Simulation summary

Sr2Zn3Ga4Pb (P-4m2) by WC → DOS within ~0.2 eV of E$_F$ 0.336 states/eV per atom
PtNi$_2$Si (I$\bar{4}$m2, No. 119) by DFT (LDA) → DOS within ~0.2 eV of E$_F$ 0.656 states/eV per atom, mean Fermi speed 3.625 10⁵ m/s
CaMgCu$_2$As$_2$ (P$\bar{3}$m1, No. 164), using the CaMgCu$_2$P$_2$ cell parameters by DFT (r2SCAN) → DOS within ~0.2 eV of E$_F$ 0.063 states/eV per atom
Y$_4$AlAs$_5$ (I4/m, No. 87) by BEEF-vdW → DOS within ~0.2 eV of E$_F$ 0.116 states/eV per atom
VTaMoIr (F$\bar{4}$3m, No. 216) by MS-B86bl → DOS within ~0.2 eV of E$_F$ 0.867 states/eV per atom, mean Fermi speed 3.236 10⁵ m/s
Sc$_6$FeSe$_2$ (P$\bar{6}$2m, No. 189) by hybrid DFT (HSE06) → DOS within ~0.2 eV of E$_F$ 0.535 states/eV per atom
AgCu$_2$AlTe$_4$ (I$\bar{4}$2m, No. 121) by DFT (PBEsol) → DOS within ~0.2 eV of E$_F$ 0.612 states/eV per atom, polycrystalline shear modulus in the Voigt-Reuss-Hill approximation 8.95 GPa, polycrystalline Young's modulus (Hill) 25.53 GPa, stiffness matrix element C11 63.31 GPa, stiffness matrix element C12 57.63 GPa, stiffness matrix element C13 53.41 GPa
IrSnSe$_4$ (P2/m, No. 10) by rev-vdW-DF2 → DOS within ~0.2 eV of E$_F$ 0.426 states/eV per atom, polycrystalline shear modulus in the Voigt-Reuss-Hill approximation 29.17 GPa, polycrystalline Young's modulus (Hill) 74.15 GPa, Poisson's ratio from the Hill-averaged bulk and shear moduli 0.271, longitudinal wave velocity of the polycrystalline aggregate 3.504 km s⁻¹, polycrystalline transverse sound velocity 1.964 km s⁻¹
Sc$_2$FeCo$_3$ (R$\bar{3}$m, No. 166) by DFT (PBEsol) → DOS within ~0.2 eV of E$_F$ 1.179 states/eV per atom, spin polarisation in the vicinity of the Fermi level -17.03 %, maximum local spin moment 1.845 μB, magnetocrystalline anisotropy K per atom (K > 0 for an easy axis) -0.072 meV per atom, MAE per unit volume (positive for easy-axis anisotropy) -0.887 MJ/m³, M$_{orb}$ for the most magnetic atomic species 0.041 μB
CoGe$_2$ (cobalt digermanide) (C2/m, No. 12), biaxially strained by +3% in the (001) plane by DFT (PBEsol) → DOS within ~0.2 eV of E$_F$ 0.552 states/eV per atom, strain energy E$_s$ 17.15 meV per atom, average in-plane stress (tensile positive) 6.096 GPa
TiRhCoPb (F$\bar{4}$3m, No. 216) by WC (remark: not the ground state) → DOS within ~0.2 eV of E$_F$ 0.811 states/eV per atom, mean Fermi speed 1.687 10⁵ m/s, spin polarisation in the vicinity of the Fermi level -22.77 %, maximum local spin moment 1.234 μB
Ni2PtAl3 (Cmmm) by hybrid DFT (HSE06) → DOS within ~0.2 eV of E$_F$ 0.281 states/eV per atom